Computed values

Task: estimate the rVV10 result for ScGe2SbTe5 (space group P3m1) (-2.4% biaxial strain in the (0001) plane).
Answer: lattice strain perpendicular to the (0001) planes 1.975 %

Q: What does vdW-DF-C09 give for La3TiAl2O9 (space group P4/mmm)?
A: The electronic DOS in a window of about ±0.4 eV centered on the Fermi energy is 0.195 states/eV per atom, the degree of spin polarisation around E_F is 25.63 % and the highest spin magnetic moment among all atomic sites is 0.441 μB.

Q: What does DFT (PBEsol) give for PbMg3S4 (space group R3m) (under an applied pressure of 6 GPa)?
A: The volume change is -9.389 %.

As measured, unstrained BaZrS3 (perovskite, Pnma) has a band gap of 1.73 eV (direct, UV-Vis and photoluminescence).
Q: What does HSE06 hybrid DFT give for BaZrS3 (space group Pnma) (in the unit cell of BaZrSe3)?
A: The computed smallest direct gap is 1.835 eV.

Task: estimate the DFT-LDA result for KSn2AsF2 (space group P-6m2) (under an applied pressure of 2 GPa) (remark: doubtful: so small a gap may close between the k-points).
Answer: computed band gap 0.02 eV

Task: estimate the vdW-DF-cx result for Sr4AlSbO8 (space group C2/m).
Answer: average electron effective mass 0.47 m0

Q: What does r2SCAN meta-GGA give for Au3Pd (space group Pmmn)?
A: The computed band gap is 0.00 eV.

Task: estimate the CHGNet 0.3.0+D3(BJ) (machine-learned potential) result for ordered W0.5Mo0.5S0.5Se1.5 (space group P3m1) (+2% biaxial (0001) strain at constant perpendicular cell length).
Answer: energy relative to the unstrained structure 11.56 meV atom⁻¹ and average in-plane normal stress (+ tensile, − compressive) 4.534 GPa